Simulation summary

[DD-PBE0 on HSE06 geometries] low quartz (SiO₂), Hf-Na pair (Hf_Si–Naᵢ), charge 0, spin 1/2, about C1 symmetry, nucleus: Hf with 4 O at 1.95 to 2.03 Å, part of the defect and with the most spin (remark: this charge is never the stable one): net spin on the atom (in its Voronoi cell) = 0.613 electrons
[r²SCAN on r²SCAN+rVV10 geometries] a free-standing (210) film of 3 cation layers cut from antipolar orthorhombic (Pbca) HfO2, indexed on a 10.0 × 5.2 × 5.0 Å cell, bare (remark: not checked against measurements; it may have no barrier to the lower form; only metastable): magnitude of the difference between its faces' vacuum levels = 0.27 eV